Computed values

Formula & Symmetry & Functional & Result \\
\hline
monoclinic Sn4GeSe6 & C2/m, monoclinic & MACE-MPA-0 (machine-learned potential) & Voigt–Reuss–Hill shear modulus 17.77 GPa; polycrystalline Young's modulus (Hill) 45.60 GPa; Γ-point frequency of the computational cell's topmost phonon branch 153.6 1/cm; enthalpy of mixing ΔH_mix from the C2/m end members Sn5Se6 and Ge5Se6 2.085 meV/atom; Poisson's ratio from the Hill-averaged bulk and shear moduli 0.283; polycrystalline longitudinal elastic wave velocity vl 3.214 km s⁻¹ \\
tetragonal AgSbSn2 & P4/mmm, tetragonal & PET-OMat-S (machine-learned potential) & Voigt–Reuss–Hill shear modulus 6.94 GPa; polycrystalline Young's modulus (Hill) 19.92 GPa; elastic stiffness coefficient c11 62.73 GPa; elastic stiffness coefficient c12 47.63 GPa; elastic stiffness coefficient c13 45.45 GPa; elastic stiffness coefficient c33 55.26 GPa \\
orthorhombic HgZn3SeTe3 & Amm2, orthorhombic & PET-MAD-S 1.6 (machine-learned potential) & Voigt–Reuss–Hill shear modulus 20.01 GPa; polycrystalline Young's modulus (Hill) 52.53 GPa; Poisson's ratio from the Hill-averaged bulk and shear moduli 0.312; polycrystalline longitudinal elastic wave velocity vl 3.438 km s⁻¹; transverse sound velocity vt of the polycrystalline aggregate 1.796 km s⁻¹; Debye temperature from elastic constants 195.3 K \\
tetragonal HfZrSiGeO8 & I-4m2, tetragonal & DFT-PBEsol & Voigt–Reuss–Hill shear modulus 94.76 GPa; polycrystalline Young's modulus (Hill) 248.0 GPa; elastic stiffness coefficient c11 385.3 GPa; elastic stiffness coefficient c12 76.32 GPa; elastic stiffness coefficient c13 146.7 GPa; elastic stiffness coefficient c33 459.4 GPa \\
Ti3VAl2N2 & P3m1 & PET-MAD-S 1.6 (machine-learned potential) & Voigt–Reuss–Hill shear modulus 115.7 GPa; polycrystalline Young's modulus (Hill) 272.0 GPa; elastic stiffness coefficient c11 262.9 GPa; elastic stiffness coefficient c12 39.17 GPa; elastic stiffness coefficient c13 91.25 GPa; elastic stiffness coefficient c33 307.1 GPa \\
cubic CrFe4Co & F-43m, cubic & PET-OMat-S (machine-learned potential) & Voigt–Reuss–Hill shear modulus 91.45 GPa; polycrystalline Young's modulus (Hill) 222.0 GPa; elastic stiffness coefficient c11 227.0 GPa; elastic stiffness coefficient c12 80.24 GPa; elastic stiffness coefficient c44 106.0 GPa; Poisson's ratio from the Hill-averaged bulk and shear moduli 0.213 \\
triclinic Li2CdSiSeS2Te & P1, triclinic & PET-MAD-S 1.6 (machine-learned potential) & Voigt–Reuss–Hill shear modulus 17.65 GPa; polycrystalline Young's modulus (Hill) 45.95 GPa; Γ-point frequency of the computational cell's topmost phonon branch 500.8 1/cm; enthalpy of mixing ΔH_mix from the Cm end members Li2CdSiSe3Te and Li2CdSiS3Te -2.039 meV/atom; Poisson's ratio from the Hill-averaged bulk and shear moduli 0.302; polycrystalline longitudinal elastic wave velocity vl 4.069 km s⁻¹ \\
tetragonal Nb2AlSb3 & P-4m2, tetragonal & MACE-MPA-0 (machine-learned potential) & Voigt–Reuss–Hill shear modulus 78.44 GPa; polycrystalline Young's modulus (Hill) 199.8 GPa; elastic stiffness coefficient c11 225.4 GPa; elastic stiffness coefficient c12 136.8 GPa; elastic stiffness coefficient c13 87.94 GPa; elastic stiffness coefficient c33 250.7 GPa \\
hexagonal CsNaY2Se4 & P-6m2, hexagonal & PET-OMAD-S (machine-learned potential) & Voigt–Reuss–Hill shear modulus 20.01 GPa; polycrystalline Young's modulus (Hill) 51.12 GPa; elastic stiffness coefficient c11 70.44 GPa; elastic stiffness coefficient c12 22.45 GPa; elastic stiffness coefficient c13 22.65 GPa; elastic stiffness coefficient c33 68.09 GPa \\
orthorhombic Cr3Co & Pmmm, orthorhombic & MEAM (force field) & Voigt–Reuss–Hill shear modulus 39.20 GPa; polycrystalline Young's modulus (Hill) 110.1 GPa; Poisson's ratio from the Hill-averaged bulk and shear moduli 0.404; polycrystalline longitudinal elastic wave velocity vl 5.654 km s⁻¹; transverse sound velocity vt of the polycrystalline aggregate 2.268 km s⁻¹; Debye temperature from elastic constants 336.8 K \\
Cd2In2O5 & R3m & MACE-MPA-0 (machine-learned potential) & Voigt–Reuss–Hill shear modulus 26.11 GPa; polycrystalline Young's modulus (Hill) 72.90 GPa; elastic stiffness coefficient c11 157.9 GPa; elastic stiffness coefficient c12 118.4 GPa; elastic stiffness coefficient c13 79.60 GPa; elastic stiffness coefficient c33 179.4 GPa \\
Ta2NbPt & P4/mmm & PET-OMat-S (machine-learned potential) & Voigt–Reuss–Hill shear modulus 56.17 GPa; polycrystalline Young's modulus (Hill) 154.4 GPa; elastic stiffness coefficient c11 277.2 GPa; elastic stiffness coefficient c12 162.4 GPa; elastic stiffness coefficient c13 179.9 GPa; elastic stiffness coefficient c33 244.5 GPa \\
cubic TaOs2In & Fm-3m, cubic & DFT-HSE06 & Voigt–Reuss–Hill shear modulus 149.8 GPa; polycrystalline Young's modulus (Hill) 380.8 GPa; elastic stiffness coefficient c11 445.4 GPa; elastic stiffness coefficient c12 193.1 GPa; elastic stiffness coefficient c44 168.0 GPa; Poisson's ratio from the Hill-averaged bulk and shear moduli 0.271 \\
stannite Cu2HgGeTe4 & I-42m & DFT-PBEsol & Voigt–Reuss–Hill shear modulus 21.20 GPa; polycrystalline Young's modulus (Hill) 56.24 GPa; elastic stiffness coefficient c11 72.75 GPa; elastic stiffness coefficient c12 45.18 GPa; elastic stiffness coefficient c13 45.18 GPa; elastic stiffness coefficient c33 69.24 GPa \\
rhombohedral Ba2SSe & R-3m, rhombohedral & DFT-PBEsol & Voigt–Reuss–Hill shear modulus 24.29 GPa; polycrystalline Young's modulus (Hill) 61.41 GPa; elastic stiffness coefficient c11 73.83 GPa; elastic stiffness coefficient c12 24.09 GPa; elastic stiffness coefficient c13 32.15 GPa \\
tetragonal MgSi4 & I4/m, tetragonal & MACE-MPA-0 (machine-learned potential) & Voigt–Reuss–Hill shear modulus 12.57 GPa; polycrystalline Young's modulus (Hill) 35.60 GPa; elastic stiffness coefficient c11 92.01 GPa; elastic stiffness coefficient c12 65.21 GPa; elastic stiffness coefficient c13 59.29 GPa; elastic stiffness coefficient c33 87.53 GPa \\